Computed values

Q: What does r2SCAN give for an O atom (neighbours Ga at 1.82 Å (which has 4 O), In at 2.07 Å (4 O), In at 2.20 Å (5 O); 2.48 Å from the defect) at interstitial H (charge -1; as H on metal; nearest metals In at 2.0 Å, In at 2.0 Å, Zn at 2.4 Å, Zn at 2.9 Å and In at 3.1 Å) in amorphous InGaZnO4 of low density (5.53 g/cm³) (remark: not checked against measurements; a learned potential made the glass; usually not the lowest form at this charge; without the cell's charged background, about 0.2 eV higher per unit of positive charge; with the core hole its sign may differ)?
A: The initial-state O 1s core-level binding energy shift relative to the O average in the defect-free film is -0.27 eV and the O 1s binding energy shift in the initial-state approximation, relative to the same atom without the defect is -0.42 eV.